silicon (Fd-3m), ordered substitutional alloy with Ga occupying 1/16 of the Si sites, neutral Si15Ga cell of symmetry F-43m, in shear on (111) along [11-2], other stresses relaxed
functional: PBEsol
shear stress (true) at 1.4% applied shear strain: 0.50 GPa
shear stress (true) at 3.5% applied shear strain: 1.24 GPa
shear stress (true) at 7% applied shear strain: 2.52 GPa
shear stress (true) at 10.5% applied shear strain: 3.74 GPa
shear stress (true) at 14% applied shear strain: 4.73 GPa
shear stress (true) at 17.5% applied shear strain: 5.44 GPa